AlSnAsO6(11-22) surface [P312] | r2SCAN meta-GGA | surface energy 1.59 J/m²
NaScTi15O32 [Pm], (001) surface | r2SCAN meta-GGA | surface energy 0.66 J/m²
CuZnS2(0001) surface [R3m] | r2SCAN meta-GGA | surface energy 0.38 J/m²
Fe14GaAl(001) surface [Cmmm] | r2SCAN meta-GGA | surface energy 2.15 J/m²
Ti2W3Re2Os [R-3m], (10-10) surface | r2SCAN meta-GGA | surface energy 3.56 J/m²
Y2Sc4SiS5(001) surface [Cmmm] | r2SCAN meta-GGA | surface energy 0.63 J/m²
Ac2Ge2O7(001) surface [P-1] | r2SCAN meta-GGA | surface energy 0.81 J/m²
SrAcGaTiO6(111) surface [P4/nmm] | r2SCAN meta-GGA | surface energy 1.39 J/m²
Ga8Te7Se5(111) surface [Pm] | r²SCAN+rVV10 | surface energy 0.49 J/m²
GaAl3Sb4 [P-43m], (100) surface | r²SCAN+rVV10 | surface energy 1.01 J/m²
AuGaTe2 [Ibam], (010) surface | r2SCAN meta-GGA | surface energy 0.07 J/m²
Ga9Al3O17(0001) surface [R3m] | r2SCAN meta-GGA (remark: may be polar) | surface energy 0.85 J/m²
Ni4H3(201) surface [Cmmm] | r2SCAN meta-GGA | surface energy 1.66 J/m²
ZnBe31O32(21-30) surface [P3m1] | r2SCAN meta-GGA | surface energy 1.54 J/m²
BaNi2Ge(0001) surface [P63/mmc], non-spin-polarized | r2SCAN meta-GGA | surface energy 0.82 J/m²
Sc4ZrP5(010) surface [Immm] | r2SCAN meta-GGA | surface energy 0.84 J/m²